Computed values

Formula & Symmetry & System & Theory & Remark & Result \\
\hline
α-aluminum oxide & R$\bar{3}$c, rhombohedral & N dopant on an O site & r²SCAN & this charge state isn't settled & Bader charge of the N atom in charge state +4 0.20 e \\
ordered Ga$_{0.25}$Al$_{0.75}$P & P$\bar{4}$3m, cubic & interstitial N, ordered alloy & r²SCAN & - & Bader charge of the N atom in charge state +2 -2.09 e; Bader charge of the N atom in charge state 0 -2.27 e; Bader charge of the N atom in charge state -1 -2.23 e \\
H-covered 4H-SiC(11-20) & - & neutral N atom on Si's site, 1.07 nm² cell & r2SCAN+rVV10 & - & Bader charge of the N atom (in the top atomic layer, without that site's H) -0.89 e \\